Zn<sub>3</sub>BeTeS<sub>3</sub> in Imm2, ordering with Cm symmetry, 42% of pairs unlike; GGA-PBEsol; average volume per atom: 19.9 Å³/atom
indium(III) telluride in I4<sub>1</sub>md; LDA; median of the optical transition energies: 3.764 eV
Hf3Co2Ir2Si5 in Pmm2; r²SCAN; average volume per atom: 16.1 Å³/atom
Al<sub>4</sub>NiRh<sub>2</sub> in R-3m, under biaxial strain of -4.5% in the (0001) plane, other dimensions fixed; LDA; calculated band gap: 0.00 eV
Co<sub>6</sub>RhPt<sub>3</sub> in P3m1; GGA-PBEsol; crystal density: 13.88 g/cc; mean NN distance: 2.510 Å; a: 2.635 Å; lattice parameter c: 20.73 Å; average Pt-site bond length (12 nearest neighbors): 2.644 Å
alpha-cristobalite GeO2 in P41212; GGA-PBEsol; CBM effective mass: 0.45 mₑ
Cd<sub>3</sub>Pb<sub>2</sub>SeTe<sub>4</sub> in I4mm; r2SCAN-L (remark: doubtful: it includes the strain energy of another functional's geometry); ΔE<sub>f</sub>: -0.43 eV/atom
Ag2TeI6 in R-3; r2SCAN+D3(BJ); C13: 9.44 GPa; C33: 21.01 GPa; C44: 5.99 GPa; polycrystalline Poisson's ratio ν (Hill average): 0.299